{"formula": "MnCoGa2", "sg": "I4/mmm, No. 139", "xc": "r2SCAN", "volume dependence of the magnetic moment, ∂ln m/∂ln V": 0.87, "bulk modulus [GPa]": 128}
{"formula": "Li4AuTl3", "sg": "P4/mmm, No. 123", "xc": "r2SCAN", "imaginary part of the dielectric constant due to interband transitions at 0.5 eV": 107, "imaginary part of the dielectric constant due to interband transitions at 0.75 eV": 44, "imaginary part of the dielectric constant due to interband transitions at 1 eV": 34, "imaginary part of the dielectric constant due to interband transitions at 1.25 eV": 18, "imaginary part of the dielectric constant due to interband transitions at 1.5 eV": 13, "imaginary part of the dielectric constant due to interband transitions at 2 eV": 9.4}
{"formula": "Ba2AlIrO6", "sg": "Fm-3m, No. 225", "xc": "r2SCAN", "minimum aluminum–oxygen bond distance d_min [Å]": 1.95, "minimum iridium–oxygen bond distance d_min [Å]": 2.00, "minimum barium–oxygen bond distance d_min [Å]": 2.79}
{"formula": "PdAu6In", "sg": "Amm2, No. 38", "xc": "r2SCAN", "color coordinate L*": 84, "CIE 1976 a* coordinate": 1, "b* value": 10, "colour coordinate C* (CIELAB)": 10}
{"formula": "La3TiSe6", "sg": "Cmc21, No. 36", "xc": "r2SCAN", "site-averaged Ti spin moment (incl. induced contributions) [μ_B]": 1}
{"formula": "Sr2YMg", "sg": "P4mm, No. 99", "xc": "r2SCAN", "spontaneous magnetization [T]": 0.092, "spin polarization at EF [%]": 47}
{"formula": "CdInSbSe", "sg": "R3m", "xc": "r2SCAN+rVV10", "energy separation ΔE to the next valence band [eV]": 0.00}
{"formula": "Ti6AlSb2", "sg": "P-62m", "xc": "r2SCAN", "titanium 3d density of states at the Fermi energy per eV per titanium atom": 0.47, "aluminum 3p density of states at the Fermi energy per eV per aluminum atom": 0.059, "antimony 5s density of states at the Fermi energy per eV per antimony atom": 0.001, "antimony 5p density of states at the Fermi energy per eV per antimony atom": 0.057}
{"formula": "Rb3Cd2NiCl9", "sg": "P-3m1", "xc": "r2SCAN+U+rVV10", "largest sphere-integrated spin magnetisation [μ_B]": 1.68}
{"formula": "RbTlTcBr6", "sg": "C2/c, No. 15", "xc": "r2SCAN+rVV10", "volume [Å³ per atom]": 35.8}
{"formula": "BaPtSn2Si", "sg": "I4mm, No. 107", "xc": "r2SCAN", "spectral position of the reflectivity minimum [nm]": 740, "reflectance at the dip minimum [%]": 48}
{"formula": "Fe3RuAl4", "sg": "P4/mmm, No. 123", "xc": "r2SCAN", "heat of formation [eV/atom]": -0.33}
{"formula": "Sr2Pd3P3", "sg": "Immm, No. 71", "xc": "r2SCAN", "11 component of the elastic stiffness tensor in Voigt notation [GPa]": 168, "12 component of the elastic stiffness tensor in Voigt notation [GPa]": 63.4, "13 component of the elastic stiffness tensor in Voigt notation [GPa]": 81.8, "22 component of the elastic stiffness tensor in Voigt notation [GPa]": 140, "23 component of the elastic stiffness tensor in Voigt notation [GPa]": 63.1, "33 component of the elastic stiffness tensor in Voigt notation [GPa]": 183}
{"formula": "Ba9Pb3N2", "sg": "P-3m1, No. 164", "xc": "r2SCAN", "EFG tensor eigenvalue Vzz for N [×10²¹ V/m²]": 0.08, "asymmetry parameter of the electric field gradient at N": 0.00, "modulus of the nitrogen nuclear quadrupole coupling e²Qq/h [MHz]": 0.037, "highest NQR transition frequency for N [MHz]": 0.028}
{"formula": "LuScO2I2", "sg": "C2/m, No. 12", "xc": "r2SCAN+rVV10", "computed electronic band gap [eV]": 2.65}
{"formula": "CaLaPt2Zn4", "sg": "Amm2", "xc": "r2SCAN", "La 5d electron count per atom (filled states)": 2.7, "occupied La 5d band center relative to the Fermi level [eV]": -2.66, "La 4f electron count per atom (filled states)": 0.2, "occupied La 4f band center relative to the Fermi level [eV]": -2.01, "Pt 5d electron count per atom (filled states)": 9.3, "occupied Pt 5d band center relative to the Fermi level [eV]": -3.44}